First-principles data

Compound  Space group  Functional  Result
Pt7Cu3  C2/m  r²SCAN  electrons per atom (filled shells, Pt 5d) 9.0; band centre from the Fermi level (filled shells, Pt 5d) -3.37 eV; electrons per atom (filled shells, Cu 3d) 9.7; band centre from the Fermi level (filled shells, Cu 3d) -2.33 eV
La12InGe5  Immm  r²SCAN  electrons per atom (filled shells, La 5d) 2.1; band centre from the Fermi level (filled shells, La 5d) -1.39 eV; electrons per atom (filled shells, La 4f) 0.1; band centre from the Fermi level (filled shells, La 4f) -1.14 eV; electrons per atom (filled shells, In 5s) 1.2; band centre from the Fermi level (filled shells, In 5s) -5.15 eV
Ra2InO3Cl  P4/nmm  r²SCAN  electrons per atom (filled shells, Cl 3p) 5.8; band centre from the valence band top (filled shells, Cl 3p) -2.66 eV
UZrRh6  P4/mmm  r²SCAN  electrons per atom (filled shells, Rh 4d) 8.1; band centre from the Fermi level (filled shells, Rh 4d) -2.89 eV